We ran r2SCAN+rVV10 on a surface Ru atom (bonded to O, H and 9 Ru; 1.2 Å below the adsorbate-free surface's top heavy atom; one of 3 alike) beside intact adsorbed SiH(NMe2)3 on Ru(0001), with a quarter layer of O in hcp hollows (2×2) (coverage 0.99 per nm²) (remark: at best metastable, as a reacted form is lower) and found that its bond length Ru-O is 2.02 Å, its bond length Ru-H is 2.03 Å, its shortest bond length Ru-Ru is 2.58 Å and its longest bond length Ru-Ru is 2.83 Å.